Sr2InTaO6 [P21/c] / r2SCAN / r2SCAN phonon thermal conductivity in the a direction at room temperature from Boltzmann transport theory: 4.03 W/m-K / lattice thermal conductivity along the b axis at room temperature (BTE, r2SCAN): 3.96 W/m-K / c-axis κ_lat at room temperature from first-principles Boltzmann transport (r²SCAN): 4.16 W/m-K / phonon mean free path at which the normalized cumulative κL reaches 0.5 (BTE with r2SCAN, T = 300 K): 26.7 nm / κL (avg., isotopically pure, 300 K, r2SCAN-BTE): 4.07 W/m-K / four-phonon (4ph) share of scattering among the phonons responsible for heat transport at room temperature from the Peierls–Boltzmann equation in r2SCAN: 9.0 %
AgAlTeS [Cc] / r2SCAN+rVV10 / r2SCAN phonon thermal conductivity in the a direction at room temperature from Boltzmann transport theory: 1.07 W/m-K / lattice thermal conductivity along the b axis at room temperature (BTE, r2SCAN): 0.88 W/m-K / c-axis κ_lat at room temperature from first-principles Boltzmann transport (r²SCAN): 1.30 W/m-K / phonon mean free path at which the normalized cumulative κL reaches 0.5 (BTE with r2SCAN, T = 300 K): 19.8 nm / κL (avg., isotopically pure, 300 K, r2SCAN-BTE): 1.07 W/m-K / four-phonon (4ph) share of scattering among the phonons responsible for heat transport at room temperature from the Peierls–Boltzmann equation in r2SCAN: 21.1 %